First-principles data

| Crystal | Symmetry | Case | Method | Remark | Result | measured |
|---|---|---|---|---|---|---|
| MgHfNiCu | F-43m | manganese-for-copper substitution (Mn_Cu), substitution level 1/8 | mBEEF | doubtful: it includes the strain energy of another functional's geometry | substitution energy 0.84 eV | - |
| IrRh2NiAl4 | R-3m | neutral nickel on the iridium site (Ni_Ir), 32-atom simulation cell, with respect to the elemental phases | HSE06 | doubtful: it includes the strain energy of another functional's geometry | formation energy 1.08 eV | - |
| Hf2CoAu | P21/m | (100) surface, 10.0 Å film | MS-PBEl | doubtful: it includes the strain energy of another functional's geometry | surface energy 1.78 J/m2 | - |
| IrRh5Sn8 | P-1 | - | PBEsol | - | mean distance from Ir to its 8 nearest neighbours 2.712 Å | - |
| ScNiAl4 | P21/m | (110) facet, t_film = 7.6 Å | r2SCAN | - | work function 4.09 eV | - |
| ordered CaAs1.75P0.25 | Cm | - | r2SCAN | - | mean distance from As to its 2 nearest neighbours 2.493 Å; mean distance from P to its 2 nearest neighbours 2.417 Å | - |
| LaTiAlGe2 | I-4m2 | - | PBEsol+DMFT | - | largest lasting moment of a d shell in the paramagnet 0.282 μB; largest instantaneous moment of a d shell 1.653 μB; mass enhancement of the quasiparticles 1.135 | - |
| InGa5AlSb7 | Cm | neutral antimony monovacancy (V_Sb) (site 5 of 7), 42-atom simulation cell, with respect to the elemental phases | PBEsol | doubtful: it relaxed to a cell whose proportions differ from the given one's by over 8% | formation energy 1.56 eV | - |
| Ta4CoP | I422 | arsenic-for-phosphorus substitution (As_P), substitution level 1/4 | PBEsol | - | density of states within about 0.4 eV of the Fermi level 0.669 states/eV per atom | - |
| strontium dialuminate | C2/c | rubidium-for-strontium substitution (Rb_Sr), substitution level 1/4 | N12 | - | net spin moment of the cell 1 μB; largest spin moment on one atom 0.462 μB | - |
| Ca2LaN2 | R-3m | (11-20) surface, 7.4 Å film | PBEsol | doubtful | work function 2.08 eV | - |
| CaNiSi2 | C2/c | arsenic-for-silicon substitution (As_Si) (4-fold site), substitution level 1/16 | LDA | - | density of states within about 0.4 eV of the Fermi level 0.411 states/eV per atom | - |
| FrCdP | P4/nmm | (100) facet, t_film = 11.2 Å | r2SCAN | - | surface energy 0.40 J/m2 | - |
| BaIrO4 | C2/c | - | HSE06 | - | magnetic moment 0.17 μB/atom | - |
| La6BiSe5 | C2/m | - | PET-OMAD-S (machine-learned potential) | - | volume 28.6 Å³/atom | - |
| MoMn2Al | Fm-3m | (110) facet, t_film = 4.1 Å | r2SCAN | doubtful | work function 4.39 eV | - |
| SrCo2Ga5 | Immm | neutral gallium monovacancy (V_Ga) (8-fold site), 32-atom simulation cell, with respect to the elemental phases | r2SCAN | - | formation energy 2.08 eV | - |
| silver tetraiodomercurate(II) | P-42m | gold-for-mercury substitution (Au_Hg), substitution level 1/4 | r2SCAN | - | substitution energy 1.41 eV | - |
| HfZr2N | Cmc21 | - | HSE06 | - | density of states within about 0.2 eV of the Fermi level 0.416 states/eV per atom | - |
| Hf2Pd2Te7Cl | C2/m | two dopants in close proximity | r2SCAN+rVV10+SOC | doubtful: it includes the strain energy of another functional's geometry | interaction energy of the pair (negative for attraction) -0.149 eV | - |
| RuNi3Si8 | Fmmm | neutral nickel self-interstitial (Ni_i), 24-atom simulation cell, with respect to the elemental phases | LDA | doubtful: it includes the strain energy of another functional's geometry | formation energy -0.22 eV | - |
| Y5SiSe5 | C2/m | - | PET-MAD-S 1.6 (machine-learned potential) | - | volume 26.5 Å³/atom | - |
| MnNi3 | P63/mmc | - | r2SCAN+rVV10 | - | density of states within about 0.2 eV of the Fermi level 0.653 states/eV per atom; spin polarisation near the Fermi level -50.00 %; largest spin moment on one atom 3.645 μB | MnNi3 (Cu3Au type, ordered, Pm-3m): ordered moment = 3.18 μB (for Mn, 298 K, neutron diffraction) |
| RbNiBr3 | P63/mmc | - | HISS | not the ground state | calculated band gap 4.05 eV | - |